Calculated properties

At the HSE06 level, Bi substituting for Ge in SrSnGeO5 in C2/c (1 in 4) shows a substitution energy of 4.4 eV. At the AM05 level, an osmium-for-rhenium substitution (site 2 of 3) in monoclinic Cs$_{4}$Re$_{6}$Se$_{13}$ in C2/c, No. 15 (1 in 12) (remark: doubtful: the run may have ended in a false, metastable or unconverged electronic or spin state) shows a net spin moment of the cell of 0.000 μB and a largest spin moment on one atom of 0.001 μB. At the r2SCAN level, a neutral Y vacancy in YAgS2 in C2/m (32-atom cell, from the pure elements) shows a formation energy of 9.0 eV. At the r2SCAN+rVV10 level, the tetragonal CsCdAs(100) surface in P4/nmm, No. 129 (9.2 Å film) shows an ionization energy of 2.9 eV. At the MS1 level, monoclinic HfZrS$_{2}$Se$_{2}$ in P2$_{1}$/m, No. 11 shows a computed band gap of 0.9 eV. According to PBEsol, the (110) surface of TiNiAg in I4mm (11.2 Å film) has a density of states within about 0.2 eV of the Fermi level of 0.630 states/eV per atom. According to TM, a neutral B vacancy in Al3B2As5 in I-4m2 (50-atom cell, from the pure elements) (remark: doubtful: it includes the strain energy of another functional's geometry) has a formation energy of 1.2 eV. According to rVV10, a cobalt-for-chromium substitution in orthorhombic TlCrO$_{2}$Cl$_{2}$ in Pmm2, No. 25 (1 in 4) has a net spin moment of the cell of 11 μB and a largest spin moment on one atom of 2.383 μB. At the LDA+U level, hexagonal Ti$_{2}$InN in P6$_{3}$/mmc, No. 194 shows a density of states within about 0.4 eV of the Fermi level of 0.530 states/eV per atom. At the HSE06 level, the tetragonal TiPd$_{2}$Sn(100) surface in I4/mmm, No. 139 (6.4 Å film) (remark: doubtful: it includes the strain energy of another functional's geometry) shows a surface energy of 1.6 J/m2. According to HSE06, perovskite KVF$_{3}$ in Pm$\bar{3}$m, No. 221 (remark: not the ground state) has a computed widest gap near the Fermi level of 3.067 eV, a computed gap between filled and empty levels of 3.067 eV and a largest spin moment on one atom of 2.430 μB. According to r2SCAN+SOC, tetragonal Mg$_{2}$Rh$_{3}$In in P4/mmm, No. 123 has a density of states within about 0.2 eV of the Fermi level of 0.404 states/eV per atom. At the r2SCAN+rVV10 level, a molybdenum-for-tungsten substitution in hexagonal TaWSe$_{4}$ in P$\bar{6}$m2, No. 187 (1 in 4) shows a density of states within about 0.4 eV of the Fermi level of 0.360 states/eV per atom. At the r2SCAN+D3(BJ) level, a two-dimensional (2D) nanosheet of monoclinic IrSnS$_{4}$ in C2/m, No. 12 (2 layers) shows a cleavage energy of 0.4 J/m2. At the HSE06 level, a neutral Zn interstitial in Zn2SnSe4 in P-42m (28-atom cell) shows a computed widest gap near the Fermi level of 0.638 eV. According to HSE06, BeZnSnGeP4 in I-4 (remark: doubtful) has a mean electron effective mass of 0.26 m_e.